DFT results

[r2SCAN on r2SCAN+rVV10 geometries] clean RuAl(110), C atom (in C12H13Ru; bonded to 2 H and 2 C; one of 2 alike) of reacted (benzene)(1,3-cyclohexadiene)ruthenium (split into C12H13Ru (on Al and Ru) and H (on Ru)), surface coverage 1.00 nm⁻² (remark: other products may be lower; the hole is probably overscreened in this small cell; a charge-transfer final state, so the main line may lie higher): C Bader charge (core-hole state, incl. hole charge) = -1.05 e, increase in the adsorbate's Bader electron population with the core hole (an overestimate of the charge transfer) = 0.82
[PBE0-D3(BJ)//ωB97X-D3(BJ)] formation of the PtCl3⁺/Cl⁻ ion pair in electron collisions with free PtCl4 molecules (remark: not checked against measurements): minimum energy thermochemically required for the reaction at 0 K = 8.28 eV
[HISS] O interstitial near the amorphous Al2O3/amorphous InGaZn4O7 interface, 2.3 Å into the amorphous Al2O3 from interface 2, bonded to 3 Al at charge 0, bonded to 3 Al at charge -2, Fermi level at the VBM of amorphous InGaZn4O7, against O2 molecules (remark: one site in one model; the defect moves or rebonds away from this site; not checked against measurements): E^f (q = 0) = 0.59 eV
[DFT (r2SCAN)] L12 Al3Sc (Pm-3m), Ga on Sc's site (remark: not checked against measurements): isotropic elastic dipole (positive for lattice expansion) = 0.7 eV
[PBE0-D3(BJ)//ωB97X-D3(BJ)] gas-phase dissociative electron attachment e⁻ + GaMe2(NEt2) → GaMe(NEt2) + CH3⁻ (remark: not checked against measurements): minimum energy thermochemically required for the reaction at 0 K = 3.25 eV
[hybrid DFT (HSE06)] monoclinic (P21/c) HfO2 where Gd and Ge occupy 12.5% and 6.25% of the cation sites and compensating vacancies occupy 3.12% of the O sites, relaxed lattice parameters and positions (zero stress), one Hf26Gd4Ge2O62 SQS, no configurational averaging (remark: not checked against measurements; a more distorted form of the stress-free monoclinic phase is lower): mean optical dielectric constant = 4.14
[hybrid DFT (HSE06)] a C vacancy with 3 N in place of 3 Si beside it near the interface of SiO2 on the polar faces of 4H-SiC, 3.8 Å into the 4H-SiC from interface 1, the Si face, (0001), of 4H-SiC against SiO2 (remark: one site in one model; a broken-symmetry spin state): net spin polarization N↑ − N↓ in charge state +3 = 0.00 Bohr magnetons, largest Hirshfeld-projected spin on any one atom, an C atom, charge state +3 = -0.49 Bohr magnetons
[HSE06-D3(BJ)//r2SCAN+rVV10] Si(100) 2×1 with both atoms of every dimer bearing one Cl, etch step (*Ge)(*Si)SiCl2 → the surface without it + SiCl2(g) (SiCl2 leaving; once the site has reacted with 1 Cl2; Ge in place of one of the site's Si neighbours), 1.18 nm² supercell (remark: r2SCAN+rVV10 missed its lab check on desorption; includes the strain of a crowded layer): E_rxn to the isolated products = 1.67 eV
[r2SCAN+rVV10] (11-20) face of alpha-AlF3, top Al atom (originally bonded to 5 F), 1.39 nm² supercell: atoms-in-molecules (AIM) Bader charge of Al = 2.65 e, minimum bond length of the Al atom to the surface = 1.76 Å
[rev-vdW-DF2//r2SCAN+rVV10] amorphous Si3N4 with 4.3 NH2 and 4.3 NH per nm², carrying the product of N-H* + Ru(C6H6)(chd) → N-Ru(C6H6)(chd·H)*, reaction Ru(C6H6)(chd·H)* + H2 → Ru(chd·H)(H2)* + C6H6 (with the co-reactant's H-H bond parted), 1.16 nm² cell (remark: not checked against measurements; its edge-sharing tetrahedra may be unusually reactive; one patch of a glass that a learned potential made; the precursor's own reaction is doubtful; the slab has a lower form): energy of the adsorbed products relative to the separated reactants = -0.42 eV, energy of the separated products relative to the separated reactants = 0.44 eV, energy required to desorb the gaseous product = 0.86 eV
[scalar-relativistic MP2] pair of neutral Tc and Ag atoms in vacuum, lowest state found, referenced to the free atoms (remark: not checked against measurements): two-body interaction energy at 2 Å separation = 1.578 eV, two-body interaction energy at 2.2 Å separation = -0.333 eV
[ωB97X-D3(BJ)] gaseous Mo(C4H6)(CO)4⁺, doublet, cation of: (butadiene)tetracarbonylmolybdenum: lowest Hirshfeld ligand spin population ρs(CO) = 0.00, highest Hirshfeld spin population on one carbonyl ligand = 0.11
[hybrid DFT (HSE06)] Ge-centred dangling bond with Si₂Ge back-bonds near the SiO2/Si0.5Ge0.5(001) interface with Si0.5Ge0.5 at its own relaxed lattice constant, 0.5 Å into the Si0.5Ge0.5 from interface 2, Fermi level at the VBM of Si0.5Ge0.5, against H2 molecules (remark: one site in one model; not checked against measurements): defect formation energy from the H-passivated site, charge state +1 = 1.50 eV, defect formation energy from the H-passivated site, charge state 0 = 1.02 eV, defect formation energy from the H-passivated site, charge state -1 = 1.16 eV
[LC-ωPBE-D3(BJ)/SMD//B3LYP-D4] rupture of the silicon–carbon bond of the low-k organosilicate model compound SiF3-CH3 by HF in an aqueous medium, with 6 extra explicit water molecules and 1 M etchant, via an associative route (remark: this method missed its lab check): Gibbs free energy of the product complex relative to the separated reactants at 25 °C = -72.2 kJ mol⁻¹
[r2SCAN+rVV10] W(110) (clean surface), HfCl4 adsorbed on a full inhibitor layer of trichloro(propyl)silane (bound by Si(nPr)Cl3 → SiC3H7* + 3 Cl*; 1.3 per nm²), less one molecule per cell,, surface cell area 1.48 nm² (remark: not checked against measurements): ΔE_ads for the molecularly adsorbed state (negative = stable) = -3.07 eV
[TASK] Sn on In's site with added H near the interface of amorphous HfO2 on amorphous In2O3, 3.0 Å into the amorphous In2O3 from interface 1 (remark: one site in one model; one charge is only metastable; the glass itself may hold the carrier; the same calculation in HSE06 missed its lab check): E(+3/+2) − EV, with EV of amorphous In2O3 = -0.41 eV
[r2SCAN+rVV10] MgCp2 adsorbed on Ru(0001), with a quarter layer of O in hcp hollows (2×2), not dissociated, surface concentration 0.99E14 cm-2 (remark: partly dissociated, with a bond stretched by over 18%): net atoms-in-molecules (Bader) charge on the adsorbate = 0.49 e, Φ(with adsorbate) − Φ(without adsorbate) = -1.07 eV
[r2SCAN with HSE06 band edges] rhombohedral ZnInGaO4 (R3m), N-for-O substitution (NO), Wyckoff 3a site with 3 Ga neighbours, mean distance 1.91 Å, chemical potentials set to the elemental phases (remark: not checked against measurements): defect formation energy at mid-gap = 4.21 eV, favoured charge state with the Fermi energy at the middle of the band gap = 0.00 e
[r2SCAN on r2SCAN+rVV10 geometries] amorphous SiO2 surface with OH at an areal density of 4.1 nm⁻², C atom (in a molecule with no bond to the surface; bonded to 3 H and N; one of 6 alike) of intact adsorbed ZrCp(NMe2)3, surface coverage 0.69 nm⁻² (remark: one small patch, and a learned potential made the glass; the surface is metastable, as it has a lower form; at best metastable, as a reacted form is lower): ground-state Bader charge of C = 0.44 e, C Bader charge (core-hole state, incl. hole charge) = -0.74 e, increase in the adsorbate's Bader electron population with the core hole (an overestimate of the charge transfer) = 0.05, max–min spread in initial-state C 1s chemical shifts among like atoms = 0.30 eV
[harmonic transition-state theory on r2SCAN+rVV10//rev-vdW-DF2] the reaction Hf(N(CH3)2)N* → Hf(N(CH3)2)* + N* on Hf/N-terminated HfN(100) (remark: the same calculation in rev-vdW-DF2 missed its lab check on barriers; the program warned about an electronic state; the saddle has no imaginary mode on a rigid slab): log10 of the forward rate constant in s⁻¹ at 200 °C = -16.6, log10 of the forward rate constant in s⁻¹ at 300 °C = -11.5, log10 of the forward rate constant in s⁻¹ at 400 °C = -7.9, lg(k_rev/s⁻¹) at 300 °C, site-normalised, unit coverages = 11.8
[r2SCAN+rVV10] clean TiN(100), reaction APTES → C9H22NO3Si* + H* (by C-H scission, with the H going to the surface's N; APTES = (3-aminopropyl)triethoxysilane), surface cell area 1.16 nm² (remark: crowded by its periodic images): net Bader charge of the reacting Ti atom at the TS = 1.84 e, net Bader charge of the reacting N atom at the TS = -1.71 e, net Bader charge of the reacting C atom at the TS = -0.31 e, net Bader charge of the reacting H atom at the TS = 0.31 e
[scalar-relativistic MP2] pair of neutral H and Ta atoms in vacuum, lowest-lying state found, central collision (b = 0), energy in the centre-of-mass frame (remark: not checked against measurements): distance of closest approach r0 at E = 300 eV = 0.366 Å, distance of closest approach r0 at E = 1000 eV = 0.2215 Å, distance of closest approach r0 at E = 3000 eV = 0.128 Å
[RPBE//rev-vdW-DF2] cyclopentadienyl (Cp) adlayer on Al/Ir-terminated IrAl(110), supercell area of 1.79 nm² (remark: not checked against measurements): mean formation energy per adsorbate at 0.6 per nm², against CH4(g) and H2(g) = 6.36 eV, mean formation energy per adsorbate at 1.1 per nm², against CH4(g) and H2(g) = 6.45 eV, mean formation energy per adsorbate at 1.7 per nm², against CH4(g) and H2(g) = 6.47 eV, mean formation energy per adsorbate at 2.2 per nm², against CH4(g) and H2(g) = 6.49 eV, mean formation energy per adsorbate at 2.8 per nm², against CH4(g) and H2(g) = 6.75 eV, mean formation energy per adsorbate at 3.9 per nm², against CH4(g) and H2(g) = 6.99 eV
[B2GP-PLYP-D3(BJ)//ωB97X-D3(BJ)] gas-phase dissociative ionization e⁻ + TeH(vinyl) → Te(vinyl)⁺ + H + 2 e⁻ (remark: not checked against measurements): minimum energy thermochemically required for the reaction at 0 K = 10.78 eV
[scalar-relativistic r2SCAN] pair of neutral Ca and La atoms in vacuum, lowest state found, referenced to the free atoms (remark: not checked against measurements): two-body interaction energy at 0.25 Å separation = 11355.9 eV, two-body interaction energy at 0.3 Å separation = 7291.3 eV, two-body interaction energy at 0.35 Å separation = 4921.0 eV, two-body interaction energy at 0.4 Å separation = 3466.5 eV, two-body interaction energy at 0.45 Å separation = 2528.2 eV, two-body interaction energy at 0.5 Å separation = 1871.6 eV
[DFT (r2SCAN)] amorphous In-Ga-Zn-O (In:Ga:Zn = 4:1:1), In atom (bonded to 5 O; 3.62 Å from the defect) at an O vacancy holding one H (charge +1; as H on metal; the missing O was bonded to 1 In and 2 Ga; nearest metals Ga at 1.8 Å, In at 2.3 Å, Ga at 2.7 Å, In at 3.6 Å and In at 3.6 Å) (remark: such values missed their lab check, which had only other elements; a learned potential made the glass; the sign means little, as η is near 1): ¹¹⁵In nuclear quadrupole coupling constant (C_Q) = 333 MHz, quadrupolar asymmetry parameter ηQ = 0.96
[harmonic transition-state theory on r2SCAN+rVV10//rev-vdW-DF2] MoF2* → MoF* + F* on Mo(110) (remark: the same calculation in rev-vdW-DF2 missed its lab check on barriers): log10 of the forward rate constant in s⁻¹ at 200 °C = 3.9, log10 of the forward rate constant in s⁻¹ at 300 °C = 5.6, log10 of the forward rate constant in s⁻¹ at 400 °C = 6.8, lg(k_rev/s⁻¹) at 300 °C, site-normalised, unit coverages = 6.8
[TASK] a Si dangling bond (backed by two N and one O) with P in place of the Si near the interface of SiO2 on Si3N4, 0.7 Å into the amorphous Si3N4 from interface 2 (remark: one site in one model; shallow levels aren't counted): stable defect charge at EF − EV = 0, with EV that of a-Si3N4 = 0.00 e, q(EF = E_CBM), a-Si3N4 = -2 e
[LDA on r2SCAN+rVV10 geometries] free-standing (100) slab of polar orthorhombic (Pca21) Hf0.5Zr0.5O2 with 6 cation layers, polar axis c, Hf and Zr in alternate planes, 1×2 cell, bare, doped with 2 Gd for Hf and 1 O vacancy per 51 Å² cell, dopants in the second cation layer at the face with the lower vacuum level before doping (remark: not checked against measurements; the doped film is only metastable): solution energy relative to bixbyite Gd2O3 and monoclinic HfO2 = 0.350 eV per Gd, doping-induced change in the vacuum-level step (face with the higher undoped vacuum level minus face with the lower) = 0.36 eV
[DFT (r2SCAN)] orthorhombic NiSi (Pnma), bound P–vacancy pair, with the vacancy on the Ni site,, 5 Ni and 3 Si around P, with one Si hop giving V_Si + Si_Ni: shortest P-Ni interatomic distance = 2.19 Å, shortest P-Si interatomic distance = 2.31 Å, P offset from the closest perfect-lattice Si position (a vacancy) = 0.16 Å
[B2GP-PLYP-D3(BJ)//ωB97X-D3(BJ)] gaseous IrI(CO), name: carbonyliodoiridium (remark: a ground state's spin is unsure): relative electronic energy of the singlet (triplet = 0) = -0.19 eV
[PBEsol + Boltzmann transport with a constant relaxation time] orthorhombic YPd2Ge (Pnma), structure relaxed with r2SCAN, axes chosen so that a > b > c (remark: the same calculation in r2SCAN missed its lab check on Hall coefficients for a constant mean free path; so anisotropic that a polycrystal's value can lie far from the mean): low-field Hall coefficient R0 for H ∥ a at T = 295 K = -12.0 ×10⁻¹⁰ m³/C, ordinary Hall coefficient for B ∥ b and ωcτ ≪ 1 at 295 K (RH < 0 for electrons) = 0.160 ×10⁻¹⁰ m³/C, weak-field ordinary Hall constant at 295 K for a c-axis field (positive if hole-like) = -8.95 ×10⁻¹⁰ m³/C, ordinary Hall coefficient R0 in the weak-field limit at 295 K, averaged over directions (negative for electron-like carriers) = -6.92 ×10⁻¹⁰ m³/C